Calculated properties

## silver copper gallium oxide AgCuGa2O4 [R-3m]
DFT-r2SCAN results
average volume per atom: 11.4 Å³/atom

## PtSe2 [P21/c]
r2SCAN+D4 results
net magnetization: 0.00 μB/atom

## potassium lithium oxide KLiO [Cmce]
r2SCAN+rVV10 results
ρ_calc: 2.41 g/cm³
formation energy ΔE_cp relative to the most competing phases: 7 meV atom⁻¹
E_coh: 3.40 eV/atom

## cesium titanium fluoride CsTiF5 [P4/m]
DFT-r2SCAN results
net magnetization: 0.00 μB/atom

## intermetallic Ni2Be2Al [I4/mmm]
DFT-r2SCAN results
E_f: -0.21 eV/atom

## zircon-type ScAsO4 [I4_1/amd]
an optimally tuned hybrid (PBE-based, with a spin-orbit correction) results
min. direct gap minus E_g (optimally tuned hybrid DFT): 0.00 eV

## Sb2TeS2 [P2_1/c]
r2SCAN+rVV10 results
lowest zone-centre optical mode frequency: 15 cm⁻¹
max. Gamma-point phonon frequency (incl. LO/TO splitting): 337 cm⁻¹

## intermetallic Lu5YCu4 [P4/m]
DFT-r2SCAN results
net magnetization: 0.00 μB/atom

## rhombohedral ZrPbO3 [R3m]
r2SCAN, of the electrons alone, at long wavelengths results
refractive index: 2.321
birefringence Δn: 0.054
lab value: ZrPbO3 (Pbam): refractive index 2.16 (at 589 nm, least principal value)

## nickel palladium germanide Ni2PdGe [I4/mcm]
DFT-r2SCAN results
net magnetization: 0.00 μB/atom

## Cd2ZnS3 [Cmc21]
DFT-HSE06 results
calculated lowest direct bandgap: 2.48 eV
ρ_calc: 4.55 g/cm³
formation energy ΔE_cp relative to the most competing phases: 4 meV atom⁻¹

## mercury cadmium chloride Hg2CdCl4 [C2/m]
HSE06+D3 results
calculated electronic band gap: 3.56 eV